Q: What does r2SCAN+rVV10 give for C₈H₇O₂RbTe in P2₁/c?
A: The shear modulus is 6.2 GPa, the Young's modulus of elasticity is 16.1 GPa, the ν is 0.30, the theoretical density is 2.42 g/cm3, the bulk modulus (K) is 12.7 GPa and the universal anisotropy is 1.0.

Task: estimate the DFT (r2SCAN) result for RbUO₂(NO₃)₃ in R-3c.
Answer: bulk modulus B0 13 GPa

Q: What does DFT (r2SCAN) give for MnAu3Zn in P21/m?
A: The shear modulus is 27.3 GPa, the Young's modulus of elasticity is 76.6 GPa, the ν is 0.40, the theoretical density is 14.4 g/cm3, the bulk modulus (K) is 129 GPa and the universal anisotropy is 4.1.

Q: What does r2SCAN+rVV10 give for K7O2ICl2 in I4/mmm?
A: The chlorine 3p occupation number per atom is 5.8 and the occupied Cl 3p band centre relative to the VBM is -4.41 eV.

Q: What does DFT (r2SCAN) give for LaPtAuSn₂ in P2₁/m?
A: The σ_abs/V for a small spherical nanoparticle in water at λ = 400–700 nm is 17 μm²/μm³ and the σ_abs/V for a small spherical nanoparticle in water at λ = 700–1350 nm is 7.7 μm²/μm³.

Q: What does r2SCAN+rVV10 give for Tl₂HfBr₄F₂ in C2/m?
A: The Br-site Vzz is 13.6 ×10²¹ V/m², the asymmetry parameter η of the Br EFG tensor is 0.88, the abs(CQ) for Br is 101 MHz, the maximum bromine nuclear quadrupole resonance (NQR) frequency is 56.8 MHz, the F-site Vzz is 2.34 ×10²¹ V/m² and the asymmetry parameter η of the F EFG tensor is 0.36.

Q: What does DFT (r2SCAN) give for LaEu₃Si₄ in Pmm2?
A: The bulk resistivity times mean free path along the axis where the product is largest is 86.6 ×10⁻¹⁶ Ω m² and the current spin polarization is 31 %.

Task: estimate the DFT (r2SCAN) result for Ni₆GaAl₂ in P-3m1.
Answer: DOS at EF 0.63 per eV per atom

Task: estimate the DFT (r2SCAN) result for Nb₅Si₃ in P6₃/mcm.
Answer: average interband ε₂ between 800 and 2500 nm 46

Q: What does DFT (r2SCAN) give for YMgCu2Si2 in P-3m1?
A: The bulk resistivity times mean free path along the axis where the product is largest is 15.4 ×10⁻¹⁶ Ω m².

Q: What does r2SCAN+rVV10 give for Ba₂ZnTe₂F₂ in P-4m2?
A: The ratio of bulk modulus to shear modulus is 1.88, the longitudinal wave velocity is 3.74 km s⁻¹, the sound velocity vT (shear mode) is 2.08 km s⁻¹, the average elastic wave velocity vm is 2.32 km s⁻¹, the θD is 232 K and the amorphous limit of the lattice thermal conductivity is 0.50 W/(m K).

Task: estimate the DFT (r2SCAN) result for BiTa₃O₉ in P2₁/m.
Answer: oxygen 2p occupation number per atom 4.9 and occupied O 2p band centre relative to the VBM -2.56 eV

Q: What does DFT (r2SCAN) give for fcc Y?
A: The reflectance at 450 nm is 54 %, the reflectance at 550 nm is 56 %, the reflectance at 633 nm is 56 % and the reflectance at 650 nm is 56 %.

Task: estimate the r2SCAN+rVV10 result for BaP₁₅ in P-1.
Answer: shear modulus 18.5 GPa, Young's modulus of elasticity 46.2 GPa, ν 0.25, theoretical density 2.82 g/cm3, bulk modulus (K) 25.0 GPa and universal anisotropy 4.2

Q: What does DFT (r2SCAN) give for Y₂CoIn in P4/mmm?
A: The In-site Vzz is -8.60 ×10²¹ V/m², the asymmetry parameter η of the In EFG tensor is 0.00, the abs(CQ) for In is 161 MHz and the maximum indium nuclear quadrupole resonance (NQR) frequency is 26.8 MHz.

Task: estimate the DFT (r2SCAN) result for SrScIr4 in F-43m.
Answer: plasma energy 3.49 eV, Fermi-surface rms average of vF 2.95 ×10⁵ m/s and λ × ρ0 13.4 ×10⁻¹⁶ Ω m²